According to r2SCAN+rVV10, a 5-atom Ir cluster on α-cristobalite SiO2(101) at 4.9 Cl nm⁻² (remark: this method missed its lab check; reactions weren't searched for, so a lower one may exist) has an energy of the configuration with broken surface bonds relative to the lowest-energy intact one of -3.26 eV.

According to r2SCAN+rVV10, Mo_4 on O-terminated TiN(111), O filling every site of the next N layer (most stable isomer not lying flat on the surface) (remark: an idealized termination) has a min. d(Mo–Mo), intracluster of 2.24 angstrom, a shortest distance to a surface O atom of 2.10 angstrom, a net Bader charge of the cluster of 2.17 e, a sum of the Hirshfeld spin moments of the cluster atoms of 1.0 μB and an E_adh, frozen free-cluster reference (positive = bound) of 6.01 eV.

At the scalar-relativistic r2SCAN level, an isolated pair of neutral Y and Bi atoms (lowest electronic state found, spin-unrestricted) shows a ⟨S²⟩ at 0.35 Å of 0.00, a ⟨S²⟩ at 0.4 Å of 2.05, a ⟨S²⟩ at 0.45 Å of 12, a ⟨S²⟩ at 0.5 Å of 6.01, a ⟨S²⟩ at 0.6 Å of 2.01 and a ⟨S²⟩ at 0.7 Å of 2.01.

At the RPBE//rev-vdW-DF2 level, CCHC(C)O(ads) on Ru(10-11) (remark: the same calculation in rev-vdW-DF2 missed its lab check) shows a formation energy (gas-phase references: CH4, H2O, H2) of 5.39 eV.

According to HSE06 on r2SCAN geometries, an O atom (bonded to 3 In and 1 Zn at 1.93 to 2.37 Å) in amorphous In-Ga-Zn oxide (In:Ga:Zn = 3:1:1) (defect-free, quenched sample 2) (remark: such values missed their lab check; a learned potential made the glass) has a ¹⁷O NMR quadrupolar coupling parameter C_Q of 1.87 MHz.

According to optB88-vdW//rev-vdW-DF2, the reaction Al(CH3)3Cl* → Al(CH3)3* + Cl* on Al/Sc-terminated Al3Sc(111) (remark: the same calculation in rev-vdW-DF2 missed its lab check; an adsorbate has partly split; the path may rise further; only an estimate, as no saddle converged) has an Ea from the adsorbed reactant of 0.11 eV.

According to RPBE + transition-state theory with r2SCAN vibrations, complex of one Si atom on an W site and one W vacancy in tetragonal W5Si3 (I4/mcm) (remark: the same calculation in r2SCAN missed its lab check on diffusion in compounds; a lower path may exist) has a base-10 logarithm of the point-defect diffusivity (cm²/s) at 300 °C for migration within the basal plane of -32.8.

At the r2SCAN+rVV10//rev-vdW-DF2 level, the reaction CH2NH2* → CH2NH* + H* on W(110) (remark: not checked against measurements) shows a reaction energy for separately adsorbed reactants and products of -1.08 eV.